Calculated properties

1. Nb4MnC2S4 [P2/m], Br substituting for S (4-fold site), 12.5% Br: DFT (PBE) density of electronic states g(E) within roughly 0.4 eV on either side of the Fermi level 0.369 states/eV per atom, spin polarization near E_F -4.93 %, net magnetic moment of the simulation cell (spin only) 8.317 Bohr magnetons, max. atomic spin moment m_s 3.744 Bohr magnetons